Formula	Case	Theory	Remark	Result
amorphous SiO2 with 4.1×10¹⁴ OH/cm²	reaction O-H* + O-Cu(acac)* → (O)2Cu* + Hacac (later ligand exchange; following O-H* + Cu(acac)2 → O-Cu(acac)* + Hacac; the grafted Cu is bonded to one O and one OH of the surface), 1.45 nm² cell	r2SCAN+rVV10	may be largely strain; one patch of a glass that a learned potential made	zero-point correction to ΔE_rxn, to the separated products 0.00 eV
bare Nb(110)	reaction TiCl4 → TiCl3* + Cl* (dissociative adsorption), 1.23 nm² cell	r2SCAN+rVV10	a structure isn't fully relaxed	zero-point correction to ΔE_rxn, from the separated reactants to the product 0.02 eV
amorphous Si2N2O surface with 1.7 NH2/nm², 3.4 OH/nm² and 3.4 NH/nm²	etch step (*NH)(*O)Si(OH)2 + H2O(g) → (*O)Si(OH)3 + *NH2 (H2O breaking the Si-N back bond, with a neighbouring group of the surface as the proton's relay; once the site has reacted with 1 H2O), at the Si that starts bonded to O at 1.62, O at 1.63, O at 1.66 and N at 1.71 Å, whose 1.71 Å bond breaks, 1.18 nm² cell	r2SCAN+rVV10	its edge-sharing tetrahedra may be unusually reactive; one patch of a glass that a learned potential made; one site of one small amorphous model; the surface is metastable, as it has a lower form	zero-point vibrational energy (ZPVE) contribution to the reaction energy from isolated reactants to product 0.12 eV
amorphous TiO2 network	reaction Ti-O + HCl → Ti-Cl + H-O of one molecule with one Ti-O bond, at one 2.03 Å bond picked as typical, with the attacked Ti bonded to 6 O, and the leaving O to 3 Ti at angles of 107° and 118° to the bond	r2SCAN+rVV10	a learned potential made the glass; other bonds change too; the molecule splits at another bond first	change in zero-point energy on reaction (from the free molecule and the empty glass) 0.17 eV